Calculated properties

DFT-r2SCAN gives OsMo17N36 in Cm an incompressibility of 346 GPa.